reaction SiH3SiH2SiH2* → SiH2SiH2* + SiH3* on Si/Ti-terminated C54-TiSi2(131) (axes a < b < c)
functional: harmonic transition-state theory on rev-vdW-DF2
remark: this method missed its lab check on barriers; a bond is so stretched that an adsorbate may be little more than its pieces; the path may not begin at the reactant's pose
log10 kf(200 °C) in s⁻¹: 7.5
log10 kf(300 °C) in s⁻¹: 8.4
log10 kf(400 °C) in s⁻¹: 9.1

the reaction MoO2Cl2* + Si* → MoO2Cl* + SiCl* on Mo(110)
functional: harmonic transition-state theory on RPBE//rev-vdW-DF2
remark: only an estimate, as no saddle converged
log10 k_fwd (s⁻¹ per site, unit coverages) at 200 °C: -1.8
log10 k_fwd (s⁻¹ per site, unit coverages) at 300 °C: 0.8
log10 k_fwd (s⁻¹ per site, unit coverages) at 400 °C: 2.6
log10 kb (s⁻¹ per site, unit coverages) at 300 °C: 0.3